Simulation summary

formula & system & functional & remark & calculated band gap at Γ of the host cell before the molecule is added [eV] & calculated Γ–Γ gap of the periodic cell at the reactant-complex geometry [eV] & calculated zone-center band gap of the transition-state supercell [eV] & calculated Γ-point band gap of the product supercell [eV] \\
\hline
amorphous SiCN:H with a hydrogen content of 21 at.% (simulation cell Si46N32C26H28) & reaction Si-N + H2 → Si-H + H-N of one molecule with one Si-N bond, for a single 1.87 Å bond selected for its low transition-state energy, attacked Si coordinated by 3 N and 1 C, leaving N by 3 Si at 108° and 133° to that bond & r2SCAN+rVV10 & the glass is a bond-switching model; this glass's gap and easiest reactions may be those of defects & 3.15 & 3.14 & 3.13 & 3.12 \\